1. amorphous Ga<sub>2</sub>O<sub>3</sub>, O atom (bonded to 4 Ga at 1.92 to 2.07 Å), defect-free, quenched sample 6: r2SCAN with semicore states (remark: such values missed their lab check; a learned potential made the glass) ¹⁷O quadrupole coupling constant (C_Q) 2.49 MHz